Computed values

r²SCAN predicts that GeMo2N4 in Cm has a density of 6.80 g cm⁻³, an energy above the lowest-energy combination of other phases of 23 meV atom⁻¹, an atomization energy per atom of 5.30 eV atom⁻¹ and a D(EF) of 0.09 per eV per atom.
r2SCAN+U+rVV10 predicts that triclinic CaInO(AsO₄) in P1̄, No. 2 has an enthalpy of formation of -2.18 eV atom⁻¹.
r2SCAN+U predicts that Cr2VO6 in P42/mnm has a largest atomic magnetic moment of 2.09 μ_B, a saturation magnetization of 0.67 T, a magnitude of the spin polarisation of the Fermi-level density of states of 100 % and a FM stabilisation energy against the most favourable competing order of 48 meV per magnetic atom.
r²SCAN gives Cu4TaO4 in C2221 a mean atomic volume of 12.7 Å³/atom.
r²SCAN gives HfTa2Sn3 in Fmmm a density of 11.77 g cm⁻³, an energy above the lowest-energy combination of other phases of 26 meV atom⁻¹, an atomization energy per atom of 5.48 eV atom⁻¹ and a D(EF) of 0.39 per eV per atom.
GGA-PBEsol predicts that the monoclinic Fe₃Ni₂(211̄) surface in C2/m, No. 12 has a work function of 5.09 eV.
r²SCAN predicts that triclinic Be₂Sb₂O₇ in P1̄, No. 2 has a density of 5.50 g cm⁻³ and an atomization energy per atom of 4.97 eV atom⁻¹.
HSE predicts that CuInO3 in Pnma has a mean atomic volume of 10.2 Å³/atom.
r2SCAN+rVV10 predicts that triclinic GeSiN₂S in P1̄, No. 2 has an enthalpy of formation of -0.74 eV atom⁻¹.
r2SCAN+rVV10 gives HgBeO2 in P41212 a density of 9.17 g cm⁻³, an energy above the lowest-energy combination of other phases of 137 meV atom⁻¹ and an atomization energy per atom of 4.18 eV atom⁻¹.
r²SCAN predicts that tetragonal CaMgCoSnS₄ in I4̄m2, No. 119 has a mean atomic volume of 19.6 Å³/atom.
r²SCAN gives BaZrNbSe5 in P-1 an enthalpy of formation of -1.56 eV atom⁻¹.
r²SCAN gives orthorhombic ScGa₂N₃ in Imm2, No. 44 a density of 5.23 g cm⁻³, an energy above the lowest-energy combination of other phases of 368 meV atom⁻¹ and an atomization energy per atom of 4.81 eV atom⁻¹.
r²SCAN predicts that hexagonal YCo₂GaO₅ in P6₃/mmc, No. 194 has a magnetic moment per atom of 0.00 Bohr magnetons per atom.
r²SCAN gives trigonal V₅O₆ in P3₁12, No. 151 a largest atomic magnetic moment of 1.89 μ_B, a saturation magnetization of 0.00 T and a FM stabilisation energy against the most favourable competing order of -270 meV per magnetic atom.
r²SCAN predicts that tetragonal LaTa₅N₄ in I4̄m2, No. 119 has a mean atomic volume of 14.5 Å³/atom.